{"formula": "InSbSe3", "case": "neutral vacancy on the Sb sublattice (V_Sb) in a sheet, 20-atom cell, from the pure elements", "xc": "DFT (LDA)", "remark": "doubtful: it includes the strain energy of another functional's geometry", "E_form [eV]": 2.28}
{"formula": "YSc4AlN6", "sg": "C2/m", "case": "neutral vacancy on the N sublattice (V_N) (site 1 of 4), 36-atom cell, from the pure elements", "xc": "SevenNet-l3i5+D3(BJ) (machine-learned potential)", "E_form [eV]": 3.37}
{"formula": "MgPdGa", "sg": "P-6m2", "case": "neutral vacancy on the Pd sublattice (V_Pd), 36-atom cell, from the pure elements", "xc": "DFT-r2SCAN", "E_form [eV]": 2.08}
{"formula": "Sr2Ag3Zn4Sn", "sg": "P-4m2", "case": "neutral vacancy on the Sr sublattice (V_Sr), 30-atom cell, from the pure elements", "xc": "BEEF-vdW", "remark": "doubtful: it includes the strain energy of another functional's geometry", "E_form [eV]": 2.40}